Simulation summary

With GLLB-SC, we obtain for tetragonal Sr2TiSnO6 (space group I4/m, No. 87) an electron band mass of 0.68 mₑ.
With RPBE, we obtain for a sheet of zirconium nitride bromide (ZrNBr) (under an in-plane biaxial strain of -2%) an electron band mass of 0.56 mₑ.
Calculations on orthorhombic Sr2ZrTiO6 (space group Pmm2, No. 25) (at a pressure of 6 GPa) with PBEsol yield an electron band mass of 1.39 mₑ.
With optB88-vdW, we obtain for trigonal Hf2ZrS6 (space group P-3m1, No. 164) an electron band mass of 0.64 mₑ.
With rev-vdW-DF2, we obtain for h-BN (space group P63/mmc) (-1% uniaxial strain along [11-20]) an electron band mass of 0.52 mₑ.
Calculations on Mg3CdO4 (space group Pm-3m) (-0.5% biaxial strain in the (111) plane) with AM05 yield an electron band mass of 0.26 mₑ.
With r2SCAN, we obtain for monoclinic ordered Sc0.5In0.5N (space group C2/m, No. 12) ((001) plane strained biaxially by -2.25%, remaining dimensions unchanged) an electron band mass of 0.47 mₑ.
With PBEsol, we obtain for cubic cesium germanium chloride (CsGeCl3) (space group Pm-3m, No. 221) (constrained to the CsGeBr3 lattice) an electron band mass of 0.22 mₑ.
Calculations on Sc2InAlO6 (space group R3) (+2% biaxial strain in the (0001) plane) with mBJ yield an electron band mass of 0.67 mₑ.
Calculations on orthorhombic Sr2TiHfO6 (space group Amm2, No. 38) with PBE (remark: doubtful) yield an electron band mass of 1.91 mₑ.
Calculations on Ga5Al3N8 (space group Cm) with PBE yield an electron band mass of 0.22 mₑ.
Calculations on monoclinic Bi2TiMoO8 (space group C2, No. 5) with PBE (remark: doubtful) yield an electron band mass of 1.52 mₑ.
With PBEsol, we obtain for sulvanite copper niobium sulfide (space group P-43m, No. 215) (+2% [001] uniaxial strain) an electron band mass of 1.17 mₑ.
With PBE+D3(BJ), we obtain for monoclinic InGa5N6 (space group Cm, No. 8) an electron band mass of 0.14 mₑ.
With r2SCAN, we obtain for La2Y2Lu2O9 (space group P3m1) (+1.2% uniaxial strain along [0001]) an electron band mass of 1.92 mₑ.
With PBE+D3, we obtain for In2GaAl3N6 (space group Cm) (+1.5% biaxial strain in the (001) plane, other dimensions held) an electron band mass of 0.17 mₑ.
With PBE+D3(BJ), we obtain for ZrPtS4 (space group P2/m) (-1% biaxial strain in the (100) plane) an electron band mass of 0.42 mₑ.
Calculations on trigonal InBAsSb (space group P3m1, No. 156) with r2SCAN (remark: doubtful: the gap is so narrow that the bands may be inverted) yield an electron band mass of 0.08 mₑ.
With PBE, we obtain for orthorhombic BaPbZr2O6 (space group Amm2, No. 38) (at a pressure of 12 GPa) an electron band mass of 0.59 mₑ.
With LDA+U, we obtain for Pb2TiSnO6 (space group Pmm2) (+1.8% shear strain between [010] and [001]) an electron band mass of 0.53 mₑ.
With revPBE, we obtain for monoclinic ordered Si0.75Ge0.25O2 (space group P2, No. 3) an electron band mass of 0.42 mₑ.
Calculations on orthorhombic tantalum pentoxide (Ta2O5) (space group Cmmm, No. 65) ((001) in-plane biaxial strain of +1.5%) with PBE (remark: doubtful) yield an electron band mass of 0.42 mₑ.
Calculations on a sheet of WMoTe4 with revTPSS yield an electron band mass of 0.48 mₑ.
Calculations on KLaHf2O6 (space group Amm2) (at 2 GPa) with PBEsol yield an electron band mass of 0.59 mₑ.